Computed values

At the PBEsol with a finer k-mesh on r2SCAN+rVV10 geometries level, a short-circuited Mo(110)/Hf$_{0.5}$Zr$_{0.5}$O$_2$(001)/Mo(110) capacitor with a polar Pca2_1 film (8 cation planes thick, ordered alloy, bcc Mo strained to fit the film, abrupt single-domain model, polarization counted from cubic fluorite, with Al in place of the metal of the electrode's first plane at its top interface, at the bottom electrode) (remark: the same calculation in r2SCAN+rVV10 missed its lab check; an electrode reconstructed; includes any change in the interface's bonding) shows a change in electron barrier height on polarisation reversal (pointing away from the electrode minus towards it) of -0.01 eV.

At the r2SCAN+rVV10 level, a slab of Pca2_1 Hf$_{0.5}$Zr$_{0.5}$O$_2$(111) in contact on both sides with the (111) surface of short-circuited iridium electrodes (6 cation planes thick, ordered alloy, fcc Ir strained to fit the film, abrupt single-domain model, polarization counted from cubic fluorite, with 1/2 O added for each outermost cation at its top interface, at the bottom electrode) (remark: this method missed its lab check; includes any change in the interface's bonding) shows a change in electron barrier height on polarisation reversal (pointing away from the electrode minus towards it) of -0.11 eV and an effective screening length of the metal–ferroelectric interface of -0.015 Å.

At the PBEsol on r2SCAN+rVV10 geometries level, a shorted capacitor of polar (Pca21) Hf0.5Zr0.5O2 (111) between Ru(0001) electrodes (6 cation planes thick, ordered alloy, hcp Ru strained to fit the film, abrupt single-domain model, polarization counted from cubic fluorite, with Mo in place of all the outermost cations and 1 O added for each outermost cation at its top interface, at the bottom electrode) (remark: the same calculation in r2SCAN+rVV10 missed its lab check; rough, as the potential in the film isn't linear; includes any change in the interface's bonding) shows a change in electron barrier height on polarisation reversal (pointing away from the electrode minus towards it) of -0.11 eV.